Simulation summary

MoOI adsorbed on Mo(111) was studied in detailed balance with unit sticking on r2SCAN+rVV10//rev-vdW-DF2 (remark: the same calculation in rev-vdW-DF2 missed its lab check on binding energies), where its lg(k_des/s⁻¹) at T = 200 °C equals -59.8, its lg(k_des/s⁻¹) at T = 300 °C equals -46.1 and its lg(k_des/s⁻¹) at T = 400 °C equals -36.6.